DFT results

| crystal | space group | functional | shear modulus G [GPa] | modulus of elasticity [GPa] |
|---|---|---|---|---|
| Nb4Ru | C2/m, #12 | DFT-r2SCAN | 72 | 193 |